Calculated properties

r²SCAN, from the Fermi surface run on ScTi3Ni12 (Im-3m) finished: average unscreened plasma frequency = 2.89 eV
r²SCAN+rVV10 run on CsAc3Sb2S2 (R-3m) finished: mean atomic volume = 36.9 A^3/atom